Computed values

Formula  Case  Functional  Remark  Core-level Se 3d5/2 binding-energy shift (relative to Se bonded to 2 H in gaseous H2Se, after adding the adsorbate-free surface's work function) [eV]  Initial-state part of the Se 3d5/2 shift (relative to Se bonded to 2 H in gaseous H2Se, after adding the adsorbate-free surface's work function) [eV]  Final-state (screening) part of the Se 3d5/2 shift (relative to Se bonded to 2 H in gaseous H2Se, after adding the adsorbate-free surface's work function) [eV]
clean C54-TiSi2(001)  Se atom (in HSe; bonded to H, and to Si and Ti of the surface) of reacted H2Se (split into HSe (on Si and Ti) and H (on Si and Ti)), adsorbed at an areal density of 0.64/nm²  r2SCAN ΔSCF on r2SCAN+rVV10 geometries  not checked against measurements; the thin slab distorts; the surface is metastable, as it has a lower form; other products may be lower  -3.86  -0.10  -3.76